Calculated properties

r2SCAN meta-GGA gives CaZr₄N₅ (space group I4/m, #87) a mean atomic volume of 12.4 Å³ per atom.
r2SCAN meta-GGA predicts that TiSSe (space group I212121) (+2% uniaxial strain along [010]) has a mean atomic volume of 28.1 Å³ per atom.
DFT (PBEsol) gives Cr₃Cu (space group P6₃/mmc, #194) a mean atomic volume of 11.4 Å³ per atom.
DFT-LDA gives Ga2TeSe (space group P-3m1) (at 2 GPa) a mean atomic volume of 24.8 Å³ per atom.